the mean of r2SCAN and BEEF-vdW gives O2 on a Rh monolayer on Ru(0001) with 3/4 ML of preadsorbed O an O2 dissociation barrier height of 1.3 eV, a dissociative adsorption energy of O2 of -0.80 eV and a work function before O2 adsorption of 6.55 eV. a tunnelling model on HSE06 + spin-orbit coupling predicts that the Si0.5Ge0.5/amorphous Ti0.50(Si,Ge)0.50 interface (sample 3) with Ga in place of Si at site 2 of layer 2 (neighboring atoms: 2 Ge and 2 Si) has a log₁₀ of contact resistivity ρc in Ω-cm² of -9.00. PET-MAD (a learned potential) predicts that S hopping along Si⁰-Si²⁺-Ge(for O) at a Si(001)/SiO2 interface, model B (entry 45: Si-Si 2.33 Å, Si-O-Si 149°) has a formation energy with respect to the atom in crystalline silicon of -0.88 eV. the mean of r2SCAN and BEEF-vdW gives oxygen on a monolayer of Rh on Ir on Ag(111) at +2% strain an O adatom adsorption energy (1/4 ML) of -2.49 eV, a differential adsorption energy of oxygen on going from 1/4 to 1/2 monolayer of -1.97 eV, a differential adsorption energy of oxygen on going from 1/2 to 1 monolayer of -1.57 eV, a work function change at 1/4 ML of 0.31 eV, an out-of-plane O vibration frequency at 1/4 monolayer of 368 1/cm and an energy change ΔE for reversing the order of the top two layers beneath an oxygen adlayer of -0.15 eV per atom. DFT (r2SCAN) gives a Σ3(111) GB in Mo with N segregated to the large-volume substitutional site an average segregation energy per defect of -2.21 eV, a grain-boundary energy γGB of 0.0100 J/m2 and a volume expansion per unit boundary area of 0.401 Å. r2SCAN (our DFT code, on a learned potential's structure, mesh ang: 32) gives the Cu Σ13(510) GB (structure 2) with C substituted for Cu at the tight site an average segregation energy per defect of -0.96 eV and a grain-boundary energy γGB of 0.59 J/m2. PET-MAD (a learned potential, grain ang: 20, relaxed ang: 12) predicts that a (21-30) grain boundary in Ru has a grain-boundary energy γGB of 1.493 J/m2 and a volume expansion per unit boundary area of 0.226 Å. HSE06 + spin-orbit coupling gives a-Ti0.33(Si,Ge)0.67/Si0.5Ge0.5 contact sample 4 with In incorporated on Ge site 4 (layer 3, neighbouring atoms: 1 Ti, 1 Ge, 3 Si) an E_seg relative to the bulk of -0.76 eV and a ΦBn shift of 0.469 eV. r2SCAN (VASP, on a learned potential's structure, mesh: 2) predicts that Si jump at Si(110)/SiO2 (path Al→Si³⁺→O, Al replacing Si⁰, model E, entry 3, Si–Si = 2.30 Å, Si–O–Si = 122°) has an activation barrier Ea for the diffusion jump of 2.14 eV. a tunnelling model on HSE06 + spin-orbit coupling predicts that P for Ge in the film (site 6, with 5 Ti, 1 Ge and 1 Si as neighbours) at a contact of amorphous Ti0.50(Si,Ge)0.50 on Si0.5Ge0.5, wide sample 4 has a log₁₀ of contact resistivity ρc in Ω-cm² of -8.78. r2SCAN (our DFT code, on a learned potential's structure, lead ang: 30, mesh ang: 28, transmission mesh ang: 130) predicts that the S-doped Mo Σ9(114) grain boundary (interstitial site 2) has a grain boundary specific resistivity of 1.149 fΩ m². HSE06 + spin-orbit coupling predicts that P in a void on the film side of the a-Ti0.50Si0.50/Si interface (sample 1, site 2, coordinated by 1 Ti and 4 Si) has an E_seg relative to the bulk of -0.77 eV and a ΦBn shift of 0.110 eV. kinetic Monte Carlo on r2SCAN (VASP) predicts that oxygen on the Au(111)-supported Pd monolayer following 100 L O2 exposure at 300 K has a Θ(O) of 0.19 ML. HSE06 (VASP, unrelaxed, k points: 2) predicts that substitutional As on Si site 1 (4 Ti and 1 Si neighbors) in the film of the amorphous Ti0.50Si0.50/Si contact (sample 1) has an E_seg relative to the bulk of -1.07 eV and a ΦBn shift of -0.056 eV. r2SCAN (CP2K, relaxed) gives Si hopping along Si⁰-Si²⁺-O at a Si(001)/SiO2 interface, model B (entry 46: Si-Si 2.34 Å, Si-O-Si 150°) at +7.0% strain a total-energy change for the migration step of 0.150 eV. DFT (r2SCAN) predicts that Sb-doped a-Ti0.50Si0.50/Si contact sample 11 (dopant on Si site 4, layer 2, coordination: 3 Ti + 2 Si) has a dopant-induced volume change of 7.12 Å3, a residual energy after dopant removal of 0.00011 eV and an absolute residual volume change after dopant removal of 0.031 Å3. CCSD(T) (Psi4, basis: cc-pV(T+d)Z) predicts that the oxidative addition of the ClH2Si–F bond to AlF has an insertion barrier height of 91.85 kJ/mol. the mean of r2SCAN and BEEF-vdW predicts that oxygen on Rh_ML/Au(111) has an O adatom adsorption energy (1/4 ML) of -2.95 eV, a differential adsorption energy of oxygen on going from 1/4 to 1/2 monolayer of -2.30 eV, a differential adsorption energy of oxygen on going from 1/2 to 1 monolayer of -1.99 eV, a work function change at 1/4 ML of 0.07 eV, an out-of-plane O vibration frequency at 1/4 monolayer of 299 1/cm and an energy change ΔE for reversing the order of the top two layers beneath an oxygen adlayer of 0.81 eV per atom. the mean of r2SCAN and BEEF-vdW gives oxygen on the Re(0001)-supported Ru monolayer following 3 L O2 exposure at 350 K (remark: a saddle wasn't confirmed) a differential O adsorption energy at the final coverage of -2.24 eV and an average adsorption energy per O atom of -2.68 eV. r2SCAN (VASP, relaxed, force limit: 0.029, mesh: 1) gives B hopping along O-Si⁴⁺-O in amorphous SiO2 with an oxygen vacancy (around 126: Si-O-Si 162° and 131°) an activation barrier Ea for the diffusion jump of 2.45 eV. hybrid DFT (HSE06) predicts that the Ge hop via Si2+–O–Si3+ (Si(110)/SiO2 interface, model D, crossing 12, θ(Si–O–Si) = 134°) has a formation energy with respect to the atom in crystalline silicon of 3.71 eV, a total-energy change for the migration step of 0.240 eV and an activation barrier Ea for the diffusion jump of 0.76 eV. DFT (r2SCAN) predicts that a Σ9(221) grain boundary in Mo, second form has a grain-boundary energy γGB of 2.32 J/m2, a volume expansion per unit boundary area of 0.255 Å and a grain boundary specific resistivity of 0.935 fΩ m². the mean of r2SCAN and BEEF-vdW gives oxygen on a monolayer of Co on Ni(111) at -3.5% strain an O adatom adsorption energy (1/4 ML) of -2.39 eV, a work function change at 1/4 ML of 0.77 eV and an energy change ΔE for reversing the order of the top two layers beneath an oxygen adlayer of 0.094 eV per atom. the mean of r2SCAN and BEEF-vdW gives oxygen on Pt(111) at +2% strain an O adatom adsorption energy (1/4 ML) of -1.26 eV, a differential adsorption energy of oxygen on going from 1/4 to 1/2 monolayer of -0.8 eV, a differential adsorption energy of oxygen on going from 1/2 to 1 monolayer of 0.25 eV, a work function change at 1/4 ML of 0.16 eV, an out-of-plane O vibration frequency at 1/4 monolayer of 434 1/cm and an energy change ΔE for reversing the order of the top two layers beneath an oxygen adlayer of 0.00 eV per atom. HSE06 (our DFT code, free layers: 2, k points: 16, layers: 4) gives oxygen on Al(111) an O adatom adsorption energy (1/4 ML) of -4.40 eV and a work function change at 1/4 ML of -0.13 eV. DFT (r2SCAN) gives the Ru grain boundary on (10-14) with interstitial hole 1 occupied by O an average segregation energy per defect of -2.55 eV, a grain-boundary energy γGB of 0.36 J/m2, a volume expansion per unit boundary area of 0.466 Å and a grain boundary specific resistivity of 0.618 fΩ m². r2SCAN (our DFT code, on a learned potential's structure) gives Cu Σ9(221) GB + V_Cu (loose site) a grain boundary specific resistivity of 0.187 fΩ m². r2SCAN (VASP, relaxed, arrangements: 3, test path: True) predicts that Li hopping along O-Si⁴⁺-O at a Si(001)/SiO2 interface, model B (around 30: Si-O-Si 153° and 157°) at +1.0% strain with charge +1 has an activation barrier Ea for the diffusion jump of 0.32 eV. HSE06 (VASP, on a learned potential's structure, mesh: 2) predicts that the phosphorus atom moving along Si(II)-NH-Si(IV), where NH takes the place of O, at a rough interface between (001)-oriented silicon and SiO2 (across no. 6, Si-O-Si angle of 132 degrees) has an activation barrier Ea for the diffusion jump of 1.54 eV. kinetic Monte Carlo on the mean of r2SCAN and BEEF-vdW gives the oxygen adlayer formed by exposing Pd(111) to 3 langmuirs of O2 at 350 K a Θ(O) of 0.03 ML. CCSD(T) (PySCF, basis: cc-pV(T+d)Z) gives the oxidative addition of the H3Si–Cl bond to BCl an insertion barrier height of 36.34 kJ/mol. HSE06 (our DFT code, unrelaxed, k points: 2, spin orbit: False) gives Sn in a void on the film side of the a-Ti0.50Si0.50/Si interface (sample 23, site 1, coordinated by 4 Ti and 5 Si) an E_seg relative to the bulk of 0.79 eV and a ΦBn shift of -0.187 eV.